## low-density a-InGaZnO$_4$ (ρ = 5.24 g/cm³), O atom (neighbours Ga at 1.85 Å (which has 4 O), Ga at 1.86 Å (4 O), In at 2.14 Å (5 O)), sample 7, generated by quenching, no defect introduced, smeared by 1 eV, energy axis anchored to the peak position measured for ZnO
r2SCAN with a full core hole results
remark: not checked against measurements; a learned potential made the glass
absolute height of the 1st of 3 peaks in the oxygen K-edge absorption spectrum: 1.01 Mb
O K-edge XANES peak height (absolute cross section, 2nd of 3 peaks): 0.57 Mb
O K-edge absorption cross section at the 3rd of 3 peaks: 0.34 Mb

## am-Ta$_2$O$_5$ with a surface OH concentration of 4.7 per nm², surface O atom (bonded to 2 H and Ta; donating an H bond to O; 2.3 Å below the adsorbate-free surface's top heavy atom) beside the adsorbed product of the step O-Zr(C5H5)(NMe2)2* + H2O → O-Zr(C5H5)(NMe2)(OH)* + HNMe2 (earlier: ZrCp(NMe2)3 binds at O-H and loses NMe2 as HNMe2), adsorbed at an areal density of 0.79/nm²
r2SCAN on r2SCAN+rVV10 geometries results
remark: one small patch, and a learned potential made the glass; the surface is metastable, as it has a lower form; the product may have lower forms
atoms-in-molecules (AIM) charge on O in the ground state: -1.29 e
final-state Bader charge of O, including the core-hole charge: -0.83 e

## pristine AlN(11$\bar{2}$0), reaction GeH4(g) → GeH3* + H* (dissociative adsorption; GeH3 goes to the N atom and H to the Al atom) at two bonded surface atoms (bare Al and bare N), cell area 1.07 nm²
r2SCAN+rVV10 results
remark: charges from the smooth valence density
Bader partial charge q of the N reaction center in the transition state: -2.23 e
Bader partial charge q of the Al reaction center in the transition state: 2.37 e
Bader partial charge q of the Ge reaction center in the transition state: 1.48 e
Bader partial charge q of the H reaction center in the transition state: -0.51 e

## am-HfO$_2$ with a surface OH concentration of 6.7 per nm², Cl atom (bonded to S; accepting an H bond from O; one of 2 alike) of intact adsorbed SOCl2, adsorbed at an areal density of 0.84/nm²
r2SCAN on r2SCAN+rVV10 geometries results
remark: one small patch, and a learned potential made the glass; at best metastable, as a reacted form is lower; less sure, as electrons probably drifted into a level that the hole pulls down
final-state Bader charge of Cl, including the core-hole charge: 0.18 e
change in adsorbate Bader electron population from the ground state to the core-hole state (overestimates electron transfer): 0.33

## aluminum substituted for molybdenum at the (114)[1$\bar{1}$0] symmetrical tilt grain boundary in C11b-structured MoSi$_2$, solute on the Mo site 2.6 Å away from the interface plane, boundary area of 0.81 nm² per solute atom
r²SCAN results
remark: not checked against measurements
ΔE$_{seg}$ from a substitutional site in bulk MoSi$_2$ (negative = attractive): -0.86 eV

## cubic tantalum nitride (No. 225), unsupported nanowire of diameter 0.43 nm with its axis along [100], made, 6-atom Ta$_3$N$_3$ repeat unit, axial transport at 300 K
PBEsol + non-self-consistent spin-orbit coupling on rescaled r2SCAN geometries results
remark: not checked against measurements
Sharvin conductance: 2.44 G₀
conductance per unit cross-section in the ballistic limit: 1.32 ×10¹⁵ S/m²
ratio of ballistic conductance per cross-sectional area to that of the bulk: 0.932
CRTA conductivity divided by the bulk value at identical τ: 0.534

## CH$_2$CHCH$_2$* → CH$_2$CHCH* + H* on the Al-terminated NiAl(100) surface
optB88-vdW//rev-vdW-DF2 results
remark: not checked against measurements
ΔE of reaction with adsorbates at infinite separation: -0.06 eV

## anatase (titanium dioxide), nickel dopant on a titanium site (NiTi), total spin moment of 0 μB in the 0 charge state and 1 μB in the -1 charge state
DD-r2SCAN results
remark: the same atoms are lower as another defect
mass-weighted displacement ΔQ between charge states 0 and -1: 1.35 amu^½ Å
maximum displacement of any atom between the q = 0 and q = -1 geometries: 0.10 Å

## the aqueous oxidation of the Si-Sb bond of SiH2(OH)-SbH2 (a cluster model of antimony-doped silicon) by H2O2 with NH3, 3 further explicit waters, etchant at 1 mol/L, its parts already together, multistep oxidation
ωB97M-V/C-PCM//B3LYP-D4 results
remark: this method missed its lab check
free energy of activation ΔG$_{act}$ (25 °C, max. rise from reactants or any prior minimum): 58.6 kJ mol⁻¹
decadic logarithm of the Eyring–Polanyi rate per bond in s⁻¹ at 25 °C with the pre-formed etchant complex at 1 mol dm⁻³: 2.5

## oxygen-deficient ferroelectric o-phase Hf$_{0.5}$Zr$_{0.5}$O$_2$ (Pca2_1), uncompensated, O-site vacancy fraction 1.56%, in-plane lattice fixed to the polar phase's (111) plane at -2% biaxial strain, most stable orientation of this phase, one Hf$_{16}$Zr$_{16}$O$_{63}$ special quasirandom structure
r2SCAN+rVV10 results
remark: not checked against measurements
shortest lattice parameter of the pseudocubic cell: 5.012 Å
middle pseudocubic lattice parameter: 5.018 Å
max(a$_{pc}$, b$_{pc}$, c$_{pc}$): 5.202 Å

## vitreous In$_2$O$_3$, reaction In-O + NH3 → In-NH2 + H-O of one molecule with one In-O bond, at a typical 2.15 Å In–O bond (attacked In with CN = 5 to O, leaving O bound to 4 In, angles 99°, 102° and 107° to the bond), final state
r2SCAN+rVV10 results
remark: a learned potential made the glass; other bonds change too; the attacked bond doesn't fully break
Bader atomic charge Q of the attacked indium centre: 1.95 e
Bader charge on the leaving O atom: -1.30 e
Bader charge of the molecule-derived N: -1.47 e
net atomic charge of the transferred H from Bader analysis: 0.63 e

## a single Ti adatom on Si(111), with one H on each top Si atom, including any reaction with the surface
rev-vdW-DF2 results
remark: the same calculation in r2SCAN+rVV10 missed its lab check; it reacts with the surface, and a lower structure may well be missing
E$_b$ = E$_{slab}$ + E$_{atom}$ − E$_{slab}$+atom: 3.37 eV